Simulation summary

At the r2SCAN+rVV10 level, the etch step F(g) → F (on its neighbour Si), with the surface's Si-Si (the named bond) parted (the first reaction of F• near the Si-Si dimer bond of (*Si)2(*SiCl)SiCl) on Si(100)-(2×1), with one Cl on each dimer atom (1.18 nm² cell) shows a product-state length of the new Si-F bond of 1.61 Å.